{"compound": "Ni₇Pt₂Fe₂Mn", "space_group": "Pmmm, no. 47", "system": "uniaxial [001] strain of +2%, laterally clamped", "method": "DFT-PBE", "calculated bandgap energy [eV]": 0.00}